DFT results

At the DFT-r2SCAN level, TaSi2 in Cmcm (on the lattice of ZrSi2) shows a density of states within about 0.2 eV of the Fermi level of 0.407 states/eV per atom.